Computed values

With DFT-HSE06, we obtain for a normal near-interface Si-Si bond with F introduced at the site in model 2 of the SiO2/Si(001) stack (depth in Si = 1.9 Å, relative to interface 1) (remark: one site in one model; not checked against measurements) a binding energy (positive if bound) relative to interstitial F 7.2 Å into the Si (Fermi level at the VBM of Si) of 1.57 eV and a binding energy (positive if bound) relative to interstitial F 7.2 Å into the Si (Fermi level at mid-gap of Si) of 1.57 eV.